DFT results

compound, space group, system, functional, remark, result
Ca2In, "Pnma, No. 62", "DFT-r2SCAN optimised structure, b_0 < a_0 < c_0", PBEsol + Boltzmann transport with a constant relaxation time, the same calculation in r2SCAN missed its lab check on Hall coefficients for a constant mean free path, "ordinary Hall coefficient for B ∥ a and ω_cτ ≪ 1 at 295 K (R_H < 0 for electrons) -12.2 ×10⁻¹⁰ m³/C; ordinary R_H at 295 K (H ∥ b, low-field limit, negative if electron-like) -10.9 ×10⁻¹⁰ m³/C; ordinary weak-field Hall coefficient at 295 K with the field along the c axis (negative for electron-like carriers) -13.9 ×10⁻¹⁰ m³/C; directional mean of the ordinary Hall coefficient for ω_cτ ≪ 1 at 295 K (R_H < 0 for electrons) -12.4 ×10⁻¹⁰ m³/C"
Chevrel-phase Mo3Te4, -, crystal structure from r2SCAN, r2SCAN + spin-orbit coupling + Boltzmann transport with a constant mean free path, "the same calculation in r2SCAN missed its lab check; its Fermi surface is small, so slight doping could change this greatly; the mean Hall coefficient's sign depends on the scattering that is assumed", ordinary Hall coefficient for B ∥ a and ω_cτ ≪ 1 at 295 K (R_H < 0 for electrons) -72.0 ×10⁻¹⁰ m³/C; ordinary weak-field Hall coefficient at 295 K with the field along the c axis (negative for electron-like carriers) 88.7 ×10⁻¹⁰ m³/C; directional mean of the ordinary Hall coefficient for ω_cτ ≪ 1 at 295 K (R_H < 0 for electrons) -18.4 ×10⁻¹⁰ m³/C
AlHfPt, "P-62m, No. 189", crystal structure from r2SCAN, PBEsol + Boltzmann transport with a constant relaxation time, the same calculation in r2SCAN missed its lab check on Hall coefficients for a constant mean free path; so anisotropic that a polycrystal's value can lie far from the mean, ordinary Hall coefficient for B ∥ a and ω_cτ ≪ 1 at 295 K (R_H < 0 for electrons) 5.85 ×10⁻¹⁰ m³/C; ordinary weak-field Hall coefficient at 295 K with the field along the c axis (negative for electron-like carriers) 11.3 ×10⁻¹⁰ m³/C; directional mean of the ordinary Hall coefficient for ω_cτ ≪ 1 at 295 K (R_H < 0 for electrons) 7.68 ×10⁻¹⁰ m³/C
AuLa, "Cmcm, No. 63", r2SCAN-optimized geometry with lattice parameters a < c < b, LAK + Boltzmann transport with a constant relaxation time, the same calculation in r2SCAN missed its lab check on Hall coefficients for a constant mean free path; the mean Hall coefficient's sign depends on the scattering that is assumed, "ordinary Hall coefficient for B ∥ a and ω_cτ ≪ 1 at 295 K (R_H < 0 for electrons) -2.40 ×10⁻¹⁰ m³/C; ordinary R_H at 295 K (H ∥ b, low-field limit, negative if electron-like) -2.22 ×10⁻¹⁰ m³/C; ordinary weak-field Hall coefficient at 295 K with the field along the c axis (negative for electron-like carriers) -1.94 ×10⁻¹⁰ m³/C; directional mean of the ordinary Hall coefficient for ω_cτ ≪ 1 at 295 K (R_H < 0 for electrons) -2.18 ×10⁻¹⁰ m³/C"
B2La3N4, "Immm, No. 71", "r2SCAN-relaxed structure, a < b < c", HSE06 + Boltzmann transport with a constant mean free path, the same calculation in r2SCAN missed its lab check; a component's sign depends on the scattering that is assumed; so anisotropic that a polycrystal's value can lie far from the mean, "ordinary Hall coefficient for B ∥ a and ω_cτ ≪ 1 at 295 K (R_H < 0 for electrons) -24.4 ×10⁻¹⁰ m³/C; ordinary R_H at 295 K (H ∥ b, low-field limit, negative if electron-like) 7.32 ×10⁻¹⁰ m³/C; ordinary weak-field Hall coefficient at 295 K with the field along the c axis (negative for electron-like carriers) 3.72 ×10⁻¹⁰ m³/C; directional mean of the ordinary Hall coefficient for ω_cτ ≪ 1 at 295 K (R_H < 0 for electrons) -4.46 ×10⁻¹⁰ m³/C"
LaNi, "Cmcm, No. 63", a < c < b, RPBE + Boltzmann transport with electron-phonon scattering, the same calculation in r2SCAN missed its lab check on Hall coefficients for a constant mean free path; so anisotropic that a polycrystal's value can lie far from the mean, "ordinary Hall coefficient for B ∥ a and ω_cτ ≪ 1 at 295 K (R_H < 0 for electrons) -2.38 ×10⁻¹⁰ m³/C; ordinary R_H at 295 K (H ∥ b, low-field limit, negative if electron-like) 0.583 ×10⁻¹⁰ m³/C; ordinary weak-field Hall coefficient at 295 K with the field along the c axis (negative for electron-like carriers) -1.08 ×10⁻¹⁰ m³/C; directional mean of the ordinary Hall coefficient for ω_cτ ≪ 1 at 295 K (R_H < 0 for electrons) -0.959 ×10⁻¹⁰ m³/C; lattice-scattering-limited Hall mobility at 295 K based on averages over directions 2.8 cm² V⁻¹ s⁻¹"
K3Hg11, Immm, "r2SCAN structure, axes a < b < c", r2SCAN + Boltzmann transport with a constant relaxation time, this method missed its lab check on Hall coefficients for a constant mean free path; the mean Hall coefficient's sign depends on the scattering that is assumed, "ordinary Hall coefficient for B ∥ a and ω_cτ ≪ 1 at 295 K (R_H < 0 for electrons) -8.78 ×10⁻¹⁰ m³/C; ordinary R_H at 295 K (H ∥ b, low-field limit, negative if electron-like) 0.996 ×10⁻¹⁰ m³/C; ordinary weak-field Hall coefficient at 295 K with the field along the c axis (negative for electron-like carriers) -0.619 ×10⁻¹⁰ m³/C; directional mean of the ordinary Hall coefficient for ω_cτ ≪ 1 at 295 K (R_H < 0 for electrons) -2.80 ×10⁻¹⁰ m³/C"
Mg2Ni3P, "R-3m, No. 166", crystal structure from r2SCAN, HSE06 + Boltzmann transport with a constant mean free path, the same calculation in r2SCAN missed its lab check; so anisotropic that a polycrystal's value can lie far from the mean, ordinary Hall coefficient for B ∥ a and ω_cτ ≪ 1 at 295 K (R_H < 0 for electrons) -1.81 ×10⁻¹⁰ m³/C; ordinary weak-field Hall coefficient at 295 K with the field along the c axis (negative for electron-like carriers) -2.87 ×10⁻¹⁰ m³/C; directional mean of the ordinary Hall coefficient for ω_cτ ≪ 1 at 295 K (R_H < 0 for electrons) -2.16 ×10⁻¹⁰ m³/C
B2 InRh, -, crystal structure from r2SCAN, PBEsol + Boltzmann transport with a constant mean free path, the same calculation in r2SCAN missed its lab check; the lattice has imaginary phonons at 295 K in one or more functionals; the mean Hall coefficient's sign depends on the scattering that is assumed, ordinary low-field Hall coefficient R_H at 295 K (negative for electrons) -1.75 ×10⁻¹⁰ m³/C
STa6, "P-1, No. 2", r2SCAN-optimized geometry with lattice parameters a < c < b, PBEsol + Boltzmann transport with a constant mean free path, the same calculation in r2SCAN missed its lab check; the mean Hall coefficient's sign depends on the scattering that is assumed, directional mean of the ordinary Hall coefficient for ω_cτ ≪ 1 at 295 K (R_H < 0 for electrons) 0.731 ×10⁻¹⁰ m³/C
Al3La5Ni2, "Cmcm, No. 63", r2SCAN-optimized geometry with lattice parameters b < c < a, r2SCAN + spin-orbit coupling + Boltzmann transport with a constant relaxation time, the same calculation in r2SCAN missed its lab check on Hall coefficients for a constant mean free path; the mean Hall coefficient's sign depends on the scattering that is assumed, "ordinary Hall coefficient for B ∥ a and ω_cτ ≪ 1 at 295 K (R_H < 0 for electrons) 1.33 ×10⁻¹⁰ m³/C; ordinary R_H at 295 K (H ∥ b, low-field limit, negative if electron-like) -6.60 ×10⁻¹⁰ m³/C; ordinary weak-field Hall coefficient at 295 K with the field along the c axis (negative for electron-like carriers) -0.356 ×10⁻¹⁰ m³/C; directional mean of the ordinary Hall coefficient for ω_cτ ≪ 1 at 295 K (R_H < 0 for electrons) -1.88 ×10⁻¹⁰ m³/C"
Au4Ca3, "R-3, No. 148", crystal structure from r2SCAN, LAK + Boltzmann transport with a constant mean free path, the same calculation in r2SCAN missed its lab check, ordinary Hall coefficient for B ∥ a and ω_cτ ≪ 1 at 295 K (R_H < 0 for electrons) -2.61 ×10⁻¹⁰ m³/C; ordinary weak-field Hall coefficient at 295 K with the field along the c axis (negative for electron-like carriers) -4.62 ×10⁻¹⁰ m³/C; directional mean of the ordinary Hall coefficient for ω_cτ ≪ 1 at 295 K (R_H < 0 for electrons) -3.28 ×10⁻¹⁰ m³/C
ScCuSi, Pnma, "r2SCAN structure, axes b < a < c", PBEsol + Boltzmann transport with a constant relaxation time, the same calculation in r2SCAN missed its lab check on Hall coefficients for a constant mean free path, "ordinary Hall coefficient for B ∥ a and ω_cτ ≪ 1 at 295 K (R_H < 0 for electrons) 4.99 ×10⁻¹⁰ m³/C; ordinary R_H at 295 K (H ∥ b, low-field limit, negative if electron-like) -2.79 ×10⁻¹⁰ m³/C; ordinary weak-field Hall coefficient at 295 K with the field along the c axis (negative for electron-like carriers) 11.5 ×10⁻¹⁰ m³/C; directional mean of the ordinary Hall coefficient for ω_cτ ≪ 1 at 295 K (R_H < 0 for electrons) 4.55 ×10⁻¹⁰ m³/C"
Au4Ca5, "P21/c, No. 14", "r²SCAN geometry, c < a < b setting", LAK + Boltzmann transport with a constant relaxation time, the same calculation in r2SCAN missed its lab check on Hall coefficients for a constant mean free path, directional mean of the ordinary Hall coefficient for ω_cτ ≪ 1 at 295 K (R_H < 0 for electrons) -3.15 ×10⁻¹⁰ m³/C
milotaite (PdSbSe), -, crystal structure from r2SCAN, PBEsol + Boltzmann transport with a constant relaxation time, the same calculation in r2SCAN missed its lab check on Hall coefficients for a constant mean free path; the mean Hall coefficient's sign depends on the scattering that is assumed, ordinary low-field Hall coefficient R_H at 295 K (negative for electrons) -6.06 ×10⁻¹⁰ m³/C
Rh5Ti3, "Pbam, No. 55", "r²SCAN geometry, c < a < b setting", HSE06 + Boltzmann transport with a constant relaxation time, the same calculation in r2SCAN missed its lab check on Hall coefficients for a constant mean free path, "ordinary Hall coefficient for B ∥ a and ω_cτ ≪ 1 at 295 K (R_H < 0 for electrons) 4.60 ×10⁻¹⁰ m³/C; ordinary R_H at 295 K (H ∥ b, low-field limit, negative if electron-like) 1.92 ×10⁻¹⁰ m³/C; ordinary weak-field Hall coefficient at 295 K with the field along the c axis (negative for electron-like carriers) 7.02 ×10⁻¹⁰ m³/C; directional mean of the ordinary Hall coefficient for ω_cτ ≪ 1 at 295 K (R_H < 0 for electrons) 4.51 ×10⁻¹⁰ m³/C"
bcc lithium metal, -, -, RPBE + Boltzmann transport with electron-phonon scattering, the same calculation in r2SCAN missed its lab check on Hall coefficients for a constant mean free path, ordinary low-field Hall coefficient R_H at 295 K (negative for electrons) -1.41 ×10⁻¹⁰ m³/C; lattice-scattering-limited Hall mobility at 295 K 14 cm² V⁻¹ s⁻¹
HfMo2, "P63/mmc, No. 194", crystal structure from r2SCAN, r2SCAN + spin-orbit coupling + Boltzmann transport with a constant mean free path, the same calculation in r2SCAN missed its lab check, ordinary Hall coefficient for B ∥ a and ω_cτ ≪ 1 at 295 K (R_H < 0 for electrons) -2.22 ×10⁻¹⁰ m³/C; ordinary weak-field Hall coefficient at 295 K with the field along the c axis (negative for electron-like carriers) 5.42 ×10⁻¹⁰ m³/C; directional mean of the ordinary Hall coefficient for ω_cτ ≪ 1 at 295 K (R_H < 0 for electrons) 0.327 ×10⁻¹⁰ m³/C
AsNb3Te3, "P63/m, No. 176", crystal structure from r2SCAN, r2SCAN + Boltzmann transport with a constant mean free path, this method missed its lab check; so anisotropic that a polycrystal's value can lie far from the mean, ordinary Hall coefficient for B ∥ a and ω_cτ ≪ 1 at 295 K (R_H < 0 for electrons) -10.4 ×10⁻¹⁰ m³/C; ordinary weak-field Hall coefficient at 295 K with the field along the c axis (negative for electron-like carriers) -26.7 ×10⁻¹⁰ m³/C; directional mean of the ordinary Hall coefficient for ω_cτ ≪ 1 at 295 K (R_H < 0 for electrons) -15.8 ×10⁻¹⁰ m³/C
NbNiGe, Pnma, "r2SCAN structure, axes b < a < c", LAK + Boltzmann transport with a constant mean free path, the same calculation in r2SCAN missed its lab check; so anisotropic that a polycrystal's value can lie far from the mean, "ordinary Hall coefficient for B ∥ a and ω_cτ ≪ 1 at 295 K (R_H < 0 for electrons) -1.59 ×10⁻¹⁰ m³/C; ordinary R_H at 295 K (H ∥ b, low-field limit, negative if electron-like) 1.40 ×10⁻¹⁰ m³/C; ordinary weak-field Hall coefficient at 295 K with the field along the c axis (negative for electron-like carriers) -2.11 ×10⁻¹⁰ m³/C; directional mean of the ordinary Hall coefficient for ω_cτ ≪ 1 at 295 K (R_H < 0 for electrons) -0.769 ×10⁻¹⁰ m³/C"
CaIn2, "P63/mmc, No. 194", crystal structure from r2SCAN, r2SCAN + Boltzmann transport with a constant relaxation time, this method missed its lab check on Hall coefficients for a constant mean free path; the mean Hall coefficient's sign depends on the scattering that is assumed; so anisotropic that a polycrystal's value can lie far from the mean, ordinary Hall coefficient for B ∥ a and ω_cτ ≪ 1 at 295 K (R_H < 0 for electrons) 52.8 ×10⁻¹⁰ m³/C; ordinary weak-field Hall coefficient at 295 K with the field along the c axis (negative for electron-like carriers) 20.0 ×10⁻¹⁰ m³/C; directional mean of the ordinary Hall coefficient for ω_cτ ≪ 1 at 295 K (R_H < 0 for electrons) 41.8 ×10⁻¹⁰ m³/C
D019 MgCd3, P63/mmc, r2SCAN structure, HSE06 + Boltzmann transport with a constant relaxation time, the same calculation in r2SCAN missed its lab check on Hall coefficients for a constant mean free path, ordinary Hall coefficient for B ∥ a and ω_cτ ≪ 1 at 295 K (R_H < 0 for electrons) 1.65 ×10⁻¹⁰ m³/C; ordinary weak-field Hall coefficient at 295 K with the field along the c axis (negative for electron-like carriers) 0.298 ×10⁻¹⁰ m³/C; directional mean of the ordinary Hall coefficient for ω_cτ ≪ 1 at 295 K (R_H < 0 for electrons) 1.20 ×10⁻¹⁰ m³/C
Al13Os4, "C2/m, No. 12", r2SCAN-optimized geometry with lattice parameters b < c < a, LAK + Boltzmann transport with a constant mean free path, the same calculation in r2SCAN missed its lab check; so anisotropic that a polycrystal's value can lie far from the mean, directional mean of the ordinary Hall coefficient for ω_cτ ≪ 1 at 295 K (R_H < 0 for electrons) 8.29 ×10⁻¹⁰ m³/C
Pt3Ge2, Cmcm, "r2SCAN structure, axes a < c < b", HSE06 + Boltzmann transport with a constant mean free path, the same calculation in r2SCAN missed its lab check; a component's sign depends on the scattering that is assumed, "ordinary Hall coefficient for B ∥ a and ω_cτ ≪ 1 at 295 K (R_H < 0 for electrons) -0.113 ×10⁻¹⁰ m³/C; ordinary R_H at 295 K (H ∥ b, low-field limit, negative if electron-like) -0.645 ×10⁻¹⁰ m³/C; ordinary weak-field Hall coefficient at 295 K with the field along the c axis (negative for electron-like carriers) -1.34 ×10⁻¹⁰ m³/C; directional mean of the ordinary Hall coefficient for ω_cτ ≪ 1 at 295 K (R_H < 0 for electrons) -0.698 ×10⁻¹⁰ m³/C"
Lu5Pt3, "P63/mcm, No. 193", crystal structure from r2SCAN, HSE06 + Boltzmann transport with a constant mean free path, the same calculation in r2SCAN missed its lab check; a component's sign depends on the scattering that is assumed, ordinary Hall coefficient for B ∥ a and ω_cτ ≪ 1 at 295 K (R_H < 0 for electrons) 0.765 ×10⁻¹⁰ m³/C; ordinary weak-field Hall coefficient at 295 K with the field along the c axis (negative for electron-like carriers) 0.108 ×10⁻¹⁰ m³/C; directional mean of the ordinary Hall coefficient for ω_cτ ≪ 1 at 295 K (R_H < 0 for electrons) 0.546 ×10⁻¹⁰ m³/C
dirhodium phosphide, "Fm-3m, No. 225", -, PBEsol + Boltzmann transport with electron-phonon scattering, the same calculation in r2SCAN missed its lab check on Hall coefficients for a constant mean free path, ordinary low-field Hall coefficient R_H at 295 K (negative for electrons) 2.40 ×10⁻¹⁰ m³/C; lattice-scattering-limited Hall mobility at 295 K 63 cm² V⁻¹ s⁻¹
AgHf, "P4/nmm, No. 129", crystal structure from r2SCAN, r2SCAN + spin-orbit coupling + Boltzmann transport with a constant mean free path, the same calculation in r2SCAN missed its lab check; a component's sign depends on the scattering that is assumed, ordinary Hall coefficient for B ∥ a and ω_cτ ≪ 1 at 295 K (R_H < 0 for electrons) 1.77 ×10⁻¹⁰ m³/C; ordinary weak-field Hall coefficient at 295 K with the field along the c axis (negative for electron-like carriers) 0.106 ×10⁻¹⁰ m³/C; directional mean of the ordinary Hall coefficient for ω_cτ ≪ 1 at 295 K (R_H < 0 for electrons) 1.21 ×10⁻¹⁰ m³/C
MgAg2Zn, Fm-3m, r2SCAN structure, r2SCAN + spin-orbit coupling + Boltzmann transport with a constant mean free path, the same calculation in r2SCAN missed its lab check, ordinary low-field Hall coefficient R_H at 295 K (negative for electrons) 0.544 ×10⁻¹⁰ m³/C
molybdenum diarsenide, "C2/m, No. 12", r2SCAN-optimized geometry with lattice parameters b < c < a, HSE06 + Boltzmann transport with a constant relaxation time, the same calculation in r2SCAN missed its lab check on Hall coefficients for a constant mean free path; a component's sign depends on the scattering that is assumed; so anisotropic that a polycrystal's value can lie far from the mean, directional mean of the ordinary Hall coefficient for ω_cτ ≪ 1 at 295 K (R_H < 0 for electrons) -1.25 ×10⁻¹⁰ m³/C
In2LiPt, "Fm-3m, No. 225", crystal structure from r2SCAN, r2SCAN + Boltzmann transport with a constant relaxation time, this method missed its lab check on Hall coefficients for a constant mean free path, ordinary low-field Hall coefficient R_H at 295 K (negative for electrons) 1.76 ×10⁻¹⁰ m³/C
La6Pd13Zn4, "Im-3m, No. 229", crystal structure from r2SCAN, PBEsol + Boltzmann transport with a constant mean free path, the same calculation in r2SCAN missed its lab check, ordinary low-field Hall coefficient R_H at 295 K (negative for electrons) 3.99 ×10⁻¹⁰ m³/C
Ti2Cd, I4/mmm, r2SCAN structure, HSE06 + Boltzmann transport with a constant mean free path, the same calculation in r2SCAN missed its lab check; a component's sign depends on the scattering that is assumed, ordinary Hall coefficient for B ∥ a and ω_cτ ≪ 1 at 295 K (R_H < 0 for electrons) 11.2 ×10⁻¹⁰ m³/C; ordinary weak-field Hall coefficient at 295 K with the field along the c axis (negative for electron-like carriers) -8.80 ×10⁻¹⁰ m³/C; directional mean of the ordinary Hall coefficient for ω_cτ ≪ 1 at 295 K (R_H < 0 for electrons) 4.53 ×10⁻¹⁰ m³/C